At the LDA level, polar orthorhombic (Pca21) Hf0.5Zr0.5O2 with Mg on 3.12% of the cation sites and compensating vacancies on 1.56% of the O sites ((111) film at 0% biaxial strain, one quasi-random Zr16Hf15MgO63 cell) (remark: not checked against measurements) shows a unit-cell parameter a of 5.189 Å, a b lattice parameter of 5.004 Å and a unit-cell edge c of 5.023 Å. At the ωB97M-V/C-PCM//B3LYP-D4 level, the hydrolysis of Si(NH2)3-OSiH3 (a SiON cluster model) at the Si-O bond by liquid water (3 further explicit waters, in pure water, associative path) (remark: this method missed its lab check) shows a free energy of the pre-reaction complex with respect to the isolated reactants at 25 °C of 20.9 kJ mol⁻¹, a Gibbs free energy of the first transition state (Si-O bond formation and H transfer) relative to the separated reactants at 25 °C of 80.9 kJ mol⁻¹, a ΔG for forming the first intermediate, an adduct, from the separate reactants at 25 °C of 78.3 kJ mol⁻¹, a Gibbs free energy of the second intermediate (adduct) relative to the separated reactants at 25 °C of -2.4 kJ mol⁻¹, a Gibbs free energy change at 25 °C from the isolated reactants to the third transition state (transfer of hydrogen) of 28.0 kJ mol⁻¹ and a relative Gibbs energy of intermediate 3 (adduct, 25 °C, separated reactants = 0) of 3.2 kJ mol⁻¹. At the optB88-vdW//rev-vdW-DF2 level, the dissociation of CH3C(CH3)N* into CH3C(CH2)N* and H* on N-terminated ε-TaN(10-11) (remark: the same calculation in rev-vdW-DF2 missed its lab check) shows a reaction barrier measured from the adsorbed reactant of 0.74 eV. At the DD-RSH-CAM level, a K interstitial (K_i) in alpha-N4Si3 (P31c, trigonal) shows a shortest K–N bond length, q = +1 of 2.45 Å. According to HSE06-D3(BJ)//r²SCAN+rVV10, the reaction InI* + F* + HI(g) → InI2* + HF(g) at a top In atom (originally bonded to 6 F) on (01-12) InF3 (1.17 nm² cell) (remark: not checked against measurements; a state may be metastable) has a ΔE_rxn for the ligand-uptake step of -0.21 eV. According to r²SCAN, a Ga atom (with a share of the trapped electrons; neighbours O at 1.83, 1.93 and 2.08 Å; nearest metal In at 2.61 Å; 4.43 Å from the defect) at interstitial H (charge -1; as a hydroxyl; nearest metals Ga at 2.3 Å, In at 2.6 Å, In at 2.7 Å, Ga at 2.7 Å and In at 2.9 Å) in non-crystalline In–Ga–Zn oxide with [In]:[Ga]:[Zn] = 2:2:1 (remark: a learned potential made the glass; the structure isn't a minimum in HSE06; metals trap two of the electrons, and in HSE06 such forms are almost never as stable as charge +1) has a s-electron gain inside the atomic sphere vs. the same atom with no defect of 0.12. According to HSE06 on r²SCAN geometries, a Ga atom (bonded to 4 O; 3.21 Å from the defect) at an O vacancy holding one H (charge +1; as H on metal; the missing O was bonded to 1 Ga and 3 Zn; nearest metals Zn at 1.7 Å, Zn at 1.8 Å, Zn at 2.6 Å, Ga at 3.2 Å and Ga at 3.2 Å) in a-Ga-Zn-O (cation ratio Ga:Zn = 1:1) (remark: such values missed their lab check; a learned potential made the glass; includes a lasting rearrangement of the glass) has a quadrupole interaction constant C_Q of the ⁷¹Ga nucleus of 20.0 MHz. At the PBEsol (partly with r²SCAN force constants) + T-matrix and Boltzmann transport level, a Cl-for-N substitution (Cl_N) in c-BN (charge +1, 1 unpaired electron, no free-carrier scattering, 1e20 defects/cm³) (remark: the same calculation in r2SCAN missed its lab check on dopants that give free carriers; the defect's scattering is probably a little low; leaves out scattering by the defect's spin or reorientation; rough, as a distortion around the defect is nearly unstable; rough, as it relaxed to another structure than r2SCAN's; that move may be an artifact of one k-point) shows a loss of lattice thermal conductivity (LTC) at 300 K of 63 % and an excess thermal resistivity at 300 K of 2.0 m K/kW. At the r²SCAN level, a Ga atom (bonded to 4 O; 3.43 Å from the defect) at an O vacancy (charge +2; the missing O was bonded to 3 In and 1 Ga; nearest metals Ga at 2.1 Å, In at 2.3 Å, In at 2.4 Å, In at 2.5 Å and Zn at 3.1 Å) in amorphous InGaZnO4 (remark: not checked against measurements; a learned potential made the glass; includes a lasting rearrangement of the glass; without the cell's charged background, about 0.2 eV higher per unit of positive charge; with the core hole its sign may differ) shows an initial-state chemical shift of the Ga 1s binding energy from its mean in the defect-free film of 0.12 eV and an initial-state Ga 1s core-level binding energy shift relative to the same atom in the defect-free structure of 0.33 eV. At the HSE06 level, oxygen-vacancy–nitrogen complex near the interface of an amorphous Al2O3 film on amorphous InGa3Zn2O8 (1.1 Å into the amorphous InGa3Zn2O8 from interface 1) (remark: one site in one model; not checked against measurements) shows an energy released on binding a free N atom, with the defect in charge state 0 both before and after of 4.60 eV. At the optB88-vdW//rev-vdW-DF2 level, CH3CH2CH2CH2 on the silicon-terminated (021) surface of C49-phase TiSi2 (lattice parameters a < c < b) (remark: the same calculation in rev-vdW-DF2 missed its lab check) shows an energy of formation from CH4(g) and H2(g) of 1.48 eV. At the HSE06 on r²SCAN geometries level, a Ga atom (bonded to 4 O; to 5 O without the defect; 2.37 Å from the defect) at an O vacancy holding one H (charge +1; as H on metal; the missing O was bonded to 2 In, 1 Ga and 1 Zn; nearest metals In at 2.1 Å, Zn at 2.2 Å, In at 2.2 Å, Ga at 2.4 Å and In at 3.6 Å) in non-crystalline In–Ga–Zn oxide with [In]:[Ga]:[Zn] = 10:1:1 (remark: such values missed their lab check; a learned potential made the glass) shows a quadrupole interaction constant C_Q of the ⁷¹Ga nucleus of 18.6 MHz. According to r²SCAN+SOC + Boltzmann transport with a constant mean free path, intermetallic CrGa4 (Im-3m, cubic) (r2SCAN structure) (remark: not checked against measurements) has a transverse ordinary magnetoresistance Δρ/ρ0 (three-axis mean, B × mean free path = 100 T·nm) of 2.8 %, a transverse ordinary magnetoresistance Δρ/ρ0 (three-axis mean, B × mean free path = 1000 T·nm) of 130 %, an orbital LMR at B × MFP = 100 T nm (mean of three axes) of 0.86 % and an orbital LMR at B × MFP = 1000 T nm (mean of three axes) of 12 %. At the r²SCAN ΔSCF on r²SCAN+rVV10 geometries level, a Cl atom (bonded to Ti, and to Al of the surface; one of 4 alike) of intact adsorbed TiCl4 on clean NiAl(110) (coverage 1.08 per nm²) (remark: not checked against measurements) shows a Cl 2p3/2 core-electron binding energy shift (ΔCEBE) relative to Cl bound to Ti in an isolated TiCl4 molecule once the adsorbate-free substrate's work function is added of -2.45 eV, an initial-state contribution to the Cl 2p3/2 core-level shift relative to Cl bonded to Ti in gas-phase TiCl4, with the work function of the adsorbate-free surface added of -0.17 eV and a core-hole screening part of the Cl 2p3/2 CLS relative to Cl bonded to Ti in an isolated TiCl4 molecule, with the pre-adsorption surface work function added to the binding energy of -2.28 eV. According to PBEsol ΔSCF on r²SCAN+rVV10 geometries, a surface Al atom (bonded to 3 O, and to C of the adsorbate; 0.4 Å above the adsorbate-free surface's top heavy atom) beside intact adsorbed pyrrole on bare (0001) surface of α-Al2O3 (coverage 0.73 per nm²) has an Al 2p3/2 core-level shift with respect to the substrate line of -0.24 eV. According to PBEsol, wz-AlN with a cation-site Y concentration of 33.3% (stress-free, one quasi-random Al32Y16N48 cell) (remark: the same calculation in r2SCAN+rVV10 missed its lab check) has a square of the thickness-mode electromechanical coupling factor kt of 15.7 %. According to r²SCAN, Mn at the Σ19 (116)[1-10] symmetric tilt grain boundary in bcc Mo (substituting for Mo 2.3 Å from the boundary plane, one solute atom per 0.61 nm²) (remark: this method missed its lab check) has a segregation energy relative to a substitutional site in bulk Mo (negative = favorable segregation) of -0.12 eV. According to HSE06-D3(BJ)//r²SCAN+rVV10 with a CCSD(T) cluster correction, the etch step (*Si)(*SiH)2Si(OH) + H2O(g) + H2O(g) → (*SiH)2Si(OH)2 + *SiH + H2O(g) (H2O breaking the Si-Si back bond, with a second H2O as the proton's relay) on H-terminated Si(110) (one H per surface Si atom) (1.25 nm² cell) (remark: r2SCAN+rVV10 missed its lab check on barriers; a higher saddle may lie on the way) has an energy barrier from the adsorbed reactants to the transition state of 1.88 eV, a transition-state energy relative to the separated reactants of 1.18 eV and a backward barrier from the surface-bound products of 2.04 eV. At the one-shot HSE06 on r²SCAN+rVV10 orbitals and geometries level, an unsupported (011) nanosheet comprising 8 cationic layers of orthorhombic Pca21-Hf0.5Zr0.5O2 (polar axis c, Hf and Zr in alternate planes, with 1 H2O taken up on each face per 37 Å² cell) (remark: this method missed its lab check; it may have no barrier to the lower form; sensitive to the arrangement of H; only metastable; the k-mesh can miss a band edge) shows an IP (bulk VBM, P⁺ surface) of 6.70 eV and an IE from the bulk valence band edge (P⁻ face) of 8.71 eV. At the PBEsol + non-self-consistent spin-orbit coupling on rescaled r²SCAN geometries level, Nb (Im-3m, cubic) (remark: not checked against measurements) shows an area-normalized bulk ballistic conductance G_bal/A along [011] at 300 K of 1.91 ×10¹⁵ S/m². At the RPBE//rev-vdW-DF2 level, F-covered Mo3Si(110) surface with Si termination (atomic F adlayer) (1.35 nm² cell) (remark: not checked against measurements) shows an E_f per adsorbate at 0.7 nm⁻² (average, referenced to F2(g)) of -3.71 eV, an E_f per adsorbate at 3.0 nm⁻² (average, referenced to F2(g)) of -3.69 eV and an E_f per adsorbate at 5.9 nm⁻² (average, referenced to F2(g)) of -3.64 eV. According to PBE0-D3(BJ), the gas-phase reaction Ta(N(CH3)2)5 → TaH(N(CH3)2)4 + CH3NCH2 (remark: not checked against measurements) has an enthalpy of reaction at 298 K of 163.3 kJ mol⁻¹ and a ΔS_rxn (298 K, 1 bar) of 196 J/(mol K). According to ωB97M-V/SMD//B3LYP-D4, the first transition state (TS1) for OH⁻ attack on Si(OSiH3)F2-OSiH3 (a cluster representing SiO2) leading to Si–O bond rupture in water (3 further explicit waters, etchant at 1 mol/L, associative path; at this point: Si-O forms and H transfer) has a Wiberg bond index of the Si–O bond to the leaving group of 0.76, an IAO charge on the central Si atom of 2.04 e, a q_IAO(leaving O) of -1.01 e and a bond order (Wiberg) of the nascent Si–O bond of 0.09. According to r²SCAN, a Si dangling bond with mixed back-bonding (two C, one N) near nitrided-SiO2-covered 4H-SiC(11-20) (0.6 Å into the 4H-SiC from interface 2, total charge 0, reaction: Si-H + H′2 → Si-H′ + HH′) (remark: one path at one site in one model; the same calculation in HSE06 missed its lab check) has an Ea,fwd of 2.05 eV, an ETS − EFS of 2.62 eV and a total-energy change from initial to final state of -0.56 eV. According to harmonic transition-state theory on optB88-vdW//rev-vdW-DF2, the reaction HCl* → Cl* + H* on Mo/N-terminated β-Mo2N(001) (remark: the same calculation in rev-vdW-DF2 missed its lab check on barriers) has a log10 of the forward rate coefficient in s⁻¹ at 200 °C of 11.4, a log10 of the forward rate coefficient in s⁻¹ at 300 °C of 11.4, a log10 of the forward rate coefficient in s⁻¹ at 400 °C of 11.5, a log10 of the reverse rate constant in s⁻¹ at 300 °C, per site at unit coverages of -5.0 and a log10 of the reactive sticking probability at 300 °C of 0.0. At the ωB97M-V/SMD//B3LYP-D4 level, the aqueous cleavage of the Si-N bond of Si(NH2)3-N(SiH3)2 (a cluster model of silicon nitride) by water (helped by H2SO4) (3 further explicit waters, etchant at 1 mol/L, its parts already together, associative path) (remark: this method missed its lab check; probably overstates the barrier, as another protonated group would leave first; ωB97M-V's Si-N barriers are far below those from measured etch rates) shows a gas-phase electronic energy component of the Gibbs free energy of activation at 25 °C of 181.1 kJ mol⁻¹, a continuum solvation term of the activation Gibbs energy ΔG‡ at 25 °C of -81.2 kJ mol⁻¹, a ZPE part of the Gibbs barrier (25 °C) of -10.6 kJ mol⁻¹, a thermal enthalpy component of the free energy barrier at 25 °C of -1.9 kJ mol⁻¹ and a −TΔ‡S (25 °C) of 1.9 kJ mol⁻¹. According to r²SCAN-D4//PBE0-D3(BJ), the gas-phase reaction Al(acac)Cl2 → Al(acac)Cl + Cl (acac: acetylacetonate) (remark: not checked against measurements) has an enthalpy of reaction at 298 K of 516.4 kJ mol⁻¹. At the r²SCAN level, Ta on Cu's site in Cu (Fm-3m) (remark: the same calculation in PBEsol missed its lab check) shows a defect relaxation volume of 7.9 Å³, a slope of the defect formation energy versus biaxial strain in the (111) plane (tensile positive) of -103 meV/% and a formation energy change per unit tensile strain under [100] uniaxial stress of -14 meV/%. According to scalar-relativistic Hartree-Fock, a pair of neutral Sn and Re atoms in vacuum (lowest electronic state found, relative to the separate atoms) (remark: not checked against measurements; lacks spin-orbit coupling, which matters here) has an interaction energy ΔE_int at 1.8 Å of 12.11 eV, an interaction energy ΔE_int at 2 Å of 4.864 eV, an interaction energy ΔE_int at 2.2 Å of 1.447 eV and an interaction energy ΔE_int at 2.4 Å of -0.101 eV. According to r²SCAN, O_Te at the (111) CTB in CdTe (cadmium telluride) (F-43m, cubic) (a rotation twin, charge 0) (remark: not checked against measurements) has a segregation energy at the site closest to the fault plane (negative = bound) of -0.012 eV and a Δγ per 1% of sites (dilute random solution estimate) of -0.2 mJ/m². According to rev-vdW-DF2//r²SCAN+rVV10, the reaction [C2H3O2]* + Hf(NMe2)4 → NMe2* + [C2H3O2]Hf(NMe2)3 (Hf(NMe2)4 = tetrakis(dimethylamido)hafnium) at a full inhibitor layer of acetic acid (bound by AcOH + OH* → C2H3O2* + H2O; 3.4 per nm²) on amorphous SiO2 with 4.1 OH per nm² (1.45 nm² cell) (remark: not checked against measurements; from a constrained structure, not a true saddle; one patch of a glass that a learned potential made; the slab has a lower form) has a transition-state energy relative to the separated reactants of -0.64 eV and an Ea from the adsorbed state of 0.19 eV. At the LDA + Kubo-Greenwood on PBEsol geometries level, randomly placed interstitial B atoms in Al (Fm-3m) (12.0 per 100 lattice sites, atoms at rest, averaged over directions) (remark: not checked against measurements) shows a residual resistivity ρ0 of 26.6 μΩ·cm and a ratio of residual resistivity ρ0 to defect content of 2.2 μΩ cm per % of sites.